SmBi3O6 (R3, No. 146) / HSE06 hybrid DFT (remark: 4f levels left out) / theoretical least direct gap: 3.55 eV / theoretical band gap with spin-orbit coupling: 2.99 eV
Pd (Fm-3m) / r2SCAN meta-GGA / elongation of the equilibrium shape: 1 / flatness of the equilibrium shape: 1 / share of the equilibrium shape on its main form of face: 50 % / mean surface energy of the equilibrium shape: 1.64 J/m² / formation energy of a 5 nm particle: 0.195 eV per atom / sphericity of the equilibrium shape: 0.95 [lab value: mean surface energy = 2.1 J/m² (fcc)]
CuGa15Bi8P8 (C2, No. 5), (011) facet / r²SCAN+rVV10 / surface energy: 0.71 J/m²
Cs2Pd3Se4 (Fmmm, No. 69) / r²SCAN+rVV10 / formation energy: -0.86 eV per atom
Ba3SnO5 (P4/ncc, No. 130) / HSE06 hybrid DFT / theoretical band gap: 3.29 eV
alpha-Si3N4 (P31c), Mn on Si's site / r²SCAN, against HSE06's band edges / defect's donor level, below the conduction-band bottom: 4.73 eV / defect's acceptor level, above the valence-band top: 2.39 eV / defect's deepest level, from the nearer band edge: 2.44 eV / peak of the defect's emission: 2.89 eV / defect's classical barrier to capture: 2.60 eV
Cu2ZnGeTe2S2 (P1), neutral S vacancy, S-rich / r2SCAN meta-GGA / formation energy: 2.33 eV
Ga16Sn7TcO32 (Cm, No. 8) / r2SCAN meta-GGA / volume: 14.9 Å³ per atom